First-principles data

When a neutral Si vacancy in Si2GeSn in P-4m2 (32-atom cell) is calculated with DFT (r2SCAN), the computed E_LUMO − E_HOMO is 0.000 eV. We ran HSE06@PBE on Te substituting for Br in HgBrI in P-4m2 (25% Te) and found that its computed E_LUMO − E_HOMO is 0.698 eV, its net spin magnetization integrated over the cell is 1 Bohr magnetons and its max. atomic spin moment m_s is 0.317 Bohr magnetons. We ran revTPSS on orthorhombic CdHgSeTe in Pmm2, #25 and found that its computed E_LUMO − E_HOMO is 0.022 eV. We ran PW91 on Pb_Ga in cubic AsGa₄N₃ in P-43m, #215 (1 in 16) and found that its computed E_LUMO − E_HOMO is 0.000 eV.